Computed values

Ta7Ni6 [R-3m] was studied in DFT (PBEsol), where its density of states within about 0.4 eV of the Fermi level equals 0.931 states/eV per atom, its shear modulus (Hill average) equals 106.7 GPa, its Young's modulus (Hill average) equals 278.1 GPa, its elastic constant C11 equals 399.1 GPa, its elastic constant C12 equals 156.9 GPa and its elastic constant C13 equals 148.1 GPa.
monoclinic C4Se6 [P2_1/c, monoclinic] was studied in r²SCAN+D3(BJ), where its hole mass (harmonic mean over directions) equals 1.423 m_e.